{"formula": "HfSiO4", "sg": "I41/amd", "case": "Pd on Hf's site", "xc": "r2SCAN meta-GGA", "remark": "this charge state isn't settled", "nearest-neighbour Pd–O distance, charge state +2 [Å]": 1.93, "displacement of Pd from the lattice site in charge state +2 [Å]": 0.44, "nearest-neighbour Pd–O distance, charge state 0 [Å]": 1.98, "displacement of Pd from the lattice site in charge state 0 [Å]": 0.45, "nearest-neighbour Pd–O distance, charge state -1 [Å]": 2.03, "displacement of Pd from the lattice site in charge state -1 [Å]": 0.35}